Computed values

| formula | system | functional | Bader charge of Br (ground state) [e] | Bader charge of Br (with the core hole, counting its charge) [e] |
|---|---|---|---|---|
| gaseous gallium tribromide (GaBr3) | Br atom (bonded to Ga; one of 3 alike), free molecule | r2SCAN on r2SCAN+rVV10 geometries | -0.44 | 0.21 |